First-principles data

Zr3As (No. 86), (110)-oriented surface by DFT (r2SCAN) => r2SCAN-calculated fluorine adsorption energy ΔE_F -2.88 eV
TaFeSi (No. 62), (210)-oriented surface, slab: large by DFT (r2SCAN) => r2SCAN-calculated fluorine adsorption energy ΔE_F -1.637 eV
B19 WIr by DFT (r2SCAN) => r2SCAN-calculated fluorine adsorption energy ΔE_F -0.628 eV